First-principles data

Q: What does HSE give for B6Sb5P (P31m, #157) (remark: doubtful: it includes the strain energy of another functional's geometry)?
A: The energy relative to the composition-weighted average of BP and BSb in their P63mc forms is 37.41 meV/atom.